[AM05] Ge3Si2C in P3m1: N(E) within ~0.2 eV of E_F = 0.133 states/eV per atom
[LDA] zirconium monosulfide in F-43m: N(E) within ~0.2 eV of E_F = 1.035 states/eV per atom, mean carrier speed at the Fermi energy = 3.404 10⁵ m/s, energy per atom referenced to the P4/nmm structure = 612.3 meV/atom